First-principles data

Ta6FeGa2 (space group P-62m) by LAK (remark: doubtful: it includes the strain energy of another functional's geometry) -> E_form -0.12 eV atom⁻¹
ordered HfSn0.5Ge0.5O4 (space group I-4m2) by r2SCAN -> E_form -2.74 eV atom⁻¹
Zr3C2N (space group P-3m1), (10-10) face, 11.4 Å film by r²SCAN+SOC -> surface energy σ 3.80 J/m2
CrV (space group Cmmm), (010) face, 6.2 Å film by LDA -> work function Φ 4.76 eV
ordered La4As2.5P0.5 (space group I-4) by rev-vdW-DF2 -> mean density of states in a window of roughly ±0.4 eV centred on EF 0.820 states/eV per atom
V2Mg3O8 (space group Cmce), Se replacing Mg (Se_{Mg}) (site 2 of 2), 1 in 6 by HSE06 -> calculated max. energy gap near EF 2.181 eV, calculated HOMO-LUMO energy gap ΔEHL 2.181 eV [observed: undoped V2Mg3O8 (Cmce): optical gap = 3.85 eV (fundamental absorption boundary, optical absorption)]
Pt2CoRh (space group R-3m) by HSEsol (remark: doubtful: the cells may be in different spin or electronic states, so their differences needn't come from the stated change) -> spin polarisation in the vicinity of the Fermi level -12.46 %
CuHfSc (space group P4/nmm), (100) face, 6.3 Å film by WC (remark: doubtful: it includes the strain energy of another functional's geometry) -> surface energy σ 2.05 J/m2
Al4AuSc5 (space group P4/mmm), (110) face, 9.5 Å film by r2SCAN -> mean distance to the closest neighbouring atom 2.885 angstrom, film thickness t from the outermost nuclear positions 7.727 angstrom, shortest interatomic distance 2.789 angstrom
La2Au3GaAl4 (space group P-4m2), neutral Al-on-La antisite, 30-atom cell, from the pure elements by MS-PBEl (remark: doubtful: it includes the strain energy of another functional's geometry) -> ΔEf 3.69 eV
SnGeO4 (space group I41md), (100) surface, 9.8 Å film by optB88-vdW -> conduction band minimum below the vacuum level 6.98 eV
GaZr2N (space group R-3m) by PBEsol -> V/N 15.7 Å3/atom
chalcopyrite AlAgSe2, Co replacing Al (CoAl), 25% Co by r²SCAN+rVV10 -> maximum local spin moment 2.191 Bohr magnetons
AuSrSbTe3 (space group P2_1/m) by HSE12 -> calculated bandgap energy 0.93 eV
GaPd5Mg (space group P4/mmm), neutral vacancy on the Pd sublattice (VPd) (11-fold site), 28-atom cell by mBEEF -> mean density of states in a window of roughly ±0.4 eV centred on EF 0.598 states/eV per atom
GaPtIrMn (space group I-4m2), Cd replacing Ga (CdGa), 1 in 8 by N12 -> mean density of states in a window of roughly ±0.4 eV centred on EF 0.354 states/eV per atom, spin polarisation in the vicinity of the Fermi level -6.03 %, total magnetic moment per cell 0.198 Bohr magnetons, maximum local spin moment 3.445 Bohr magnetons